Calculated properties

diamond-cubic germanium, Sb_Ge-N_Ge pair, at the measured lattice, charge 0, C3v symmetry; r²SCAN; mean distance from N to 3 Ge neighbours (for the defect's N, 64-site cell, one k-point): 1.951 Å; net spin moment: 0 μB